Formula & Space group & Functional & Enthalpy of formation [eV/atom] \\
\hline
HgInPb & No. 156 & DFT-r2SCAN & 0.01 \\